Q: What does r2SCAN give for LiGaGeO₄ (R3̄)?
A: The germanium 4p occupation number per atom is 1.0, the occupied Ge 4p band centre relative to the VBM is -4.31 eV, the oxygen 2p occupation number per atom is 5.0 and the occupied O 2p band centre relative to the VBM is -2.31 eV.

Q: What does r2SCAN give for Sr₅Ta₅O₁₇ (strontium tantalum oxide) (Pnnm)?
A: The tantalum 5d occupation number per atom is 2.5, the occupied Ta 5d band centre relative to EF is -7.12 eV, the oxygen 2p occupation number per atom is 5.0 and the occupied O 2p band centre relative to EF is -5.92 eV.

Q: What does r2SCAN give for ordered AgAlSe₁.₅S₀.₅ (C2)?
A: The silver 4d occupation number per atom is 9.9, the occupied Ag 4d band centre relative to the VBM is -2.85 eV, the aluminum 3p occupation number per atom is 1.6, the selenium 4p occupation number per atom is 4.7, the occupied Se 4p band centre relative to the VBM is -2.64 eV and the sulfur 3p occupation number per atom is 4.8.

Q: What does r²SCAN+rVV10 give for PuBr5Cl (Cm)?
A: The plutonium 6d occupation number per atom is 2.3, the plutonium 5f occupation number per atom is 5.0, the occupied Pu 5f band centre relative to EF is -1.36 eV, the bromine 4p occupation number per atom is 5.1, the occupied Br 4p band centre relative to EF is -1.77 eV and the chlorine 3p occupation number per atom is 5.3.

Q: What does r2SCAN give for Nd2Co15Ga2 (R-3m)?
A: The neodymium 5d occupation number per atom is 2.6, the occupied Nd 5d band centre relative to EF is -2.69 eV, the cobalt 3d occupation number per atom is 7.8, the occupied Co 3d band centre relative to EF is -2.62 eV, the gallium 4s occupation number per atom is 1.3 and the occupied Ga 4s band centre relative to EF is -7.47 eV.

Task: estimate the r²SCAN+rVV10 result for C₉H₇Cl₂NO (P1̄).
Answer: carbon 2p occupation number per atom 2.6, occupied C 2p band centre relative to the VBM -5.47 eV, hydrogen 1s occupation number per atom 0.6, occupied H 1s band centre relative to the VBM -6.46 eV, oxygen 2p occupation number per atom 4.7 and occupied O 2p band centre relative to the VBM -4.99 eV

Q: What does r²SCAN+U give for Na2LiTiF6 (P21/c)?
A: The titanium 3d occupation number per atom is 2.0, the occupied Ti 3d band centre relative to the VBM is -3.75 eV, the fluorine 2p occupation number per atom is 5.7 and the occupied F 2p band centre relative to the VBM is -5.67 eV.

Task: estimate the r2SCAN result for lithium scandate (I4₁/amd).
Answer: scandium 3d occupation number per atom 1.3, occupied Sc 3d band centre relative to the VBM -2.23 eV, oxygen 2p occupation number per atom 5.1 and occupied O 2p band centre relative to the VBM -1.66 eV

Task: estimate the r²SCAN+rVV10 result for Ba3TiAs4 (Pnma).
Answer: barium 5p occupation number per atom 6.0, occupied Ba 5p band centre relative to the VBM -13.06 eV, titanium 3d occupation number per atom 2.8, occupied Ti 3d band centre relative to the VBM -1.36 eV, arsenic 4s occupation number per atom 1.7 and occupied As 4s band centre relative to the VBM -9.59 eV

Q: What does r²SCAN+rVV10 give for C₆H₂K₂N₂O₄ (Pnma)?
A: The nitrogen 2p occupation number per atom is 3.7, the occupied N 2p band centre relative to the VBM is -3.82 eV, the hydrogen 1s occupation number per atom is 0.7 and the occupied H 1s band centre relative to the VBM is -6.10 eV.

Task: estimate the r²SCAN+U result for Na₃UI₂Br₆ (C2/m).
Answer: uranium 6d occupation number per atom 2.5, uranium 5f occupation number per atom 2.7, occupied U 5f band centre relative to the VBM -1.84 eV, iodine 5p occupation number per atom 5.7, occupied I 5p band centre relative to the VBM -0.32 eV and bromine 4p occupation number per atom 5.2

Task: estimate the r²SCAN+rVV10 result for Zn₂(TeO₃)Cl₂ (Pccn).
Answer: zinc 3d occupation number per atom 9.9, occupied Zn 3d band centre relative to the VBM -4.55 eV, tellurium 5s occupation number per atom 1.4, occupied Te 5s band centre relative to the VBM -8.22 eV, tellurium 5p occupation number per atom 1.9 and occupied Te 5p band centre relative to the VBM -4.12 eV

Task: estimate the r2SCAN result for the Y-Ru-Au compound Y₂RuAu (P4/mmm).
Answer: yttrium 4d occupation number per atom 2.1, occupied Y 4d band centre relative to EF -2.29 eV, ruthenium 4d occupation number per atom 7.5, occupied Ru 4d band centre relative to EF -1.57 eV, gold 5d occupation number per atom 9.5 and occupied Au 5d band centre relative to EF -5.32 eV

Q: What does r2SCAN give for the Hf-Cu-Ga compound Hf₄CuGa (P4/mcc)?
A: The gallium 4p occupation number per atom is 2.5 and the occupied Ga 4p band centre relative to EF is -2.50 eV.

Q: What does r2SCAN give for Sc₄AuSiN (Cmcm)?
A: The nitrogen 2p occupation number per atom is 4.2 and the occupied N 2p band centre relative to EF is -4.18 eV.

Q: What does r²SCAN+rVV10 give for C₁₄H₁₅FN₄O₄ (P1̄)?
A: The nitrogen 2p occupation number per atom is 3.6, the occupied N 2p band centre relative to the VBM is -5.08 eV, the fluorine 2p occupation number per atom is 5.2 and the occupied F 2p band centre relative to the VBM is -6.02 eV.